Computed values

Task: estimate the CHGNet 0.3.0 (machine-learned potential) result for Mg2CdS3 (Cc).
Answer: volume per atom 24.2 Å³/atom

Task: estimate the DFT-r2SCAN result for RhCo2Al4 (R-3m).
Answer: basal-plane ρe-ph at room temperature 13.64 μΩ cm, phonon contribution to the c-axis resistivity at room temperature 28.84 μΩ cm, electron-phonon mass enhancement parameter λ 0.344 and conduction-electron mean free path at room temperature 7.729 nm

Task: estimate the DFT (LDA) result for SiSn (P-6m2) (remark: doubtful: the gap is so narrow that the bands may be crossed or inverted).
Answer: computed minimum direct band gap 0.166 eV

Task: estimate the MACE-MPA-0 (machine-learned potential) result for Mo2Rh (I4/mmm).
Answer: ΔHf -0.05 eV per atom